With PBE+U, we obtain for EuPt2As2 [P4/nmm] a net moment of 0.00 μB/atom.